## EuCuCoP<sub>2</sub> [I-4m2]
MACE-MPA-0 (machine-learned potential) results
remark: without LO-TO splitting
highest phonon wavenumber at q = 0 (without LO–TO splitting): 307 cm-1